When ordered RaTe0.5Se0.5 (space group R-3m, rhombohedral) is calculated with r²SCAN+rVV10, the energy above the convex hull is 11 meV per atom, the crystal binding energy relative to isolated atoms is 4.25 eV atom⁻¹, the crystallographic density D_x is 6.36 g/cc and the formation energy with SOC is -2.109 eV atom⁻¹.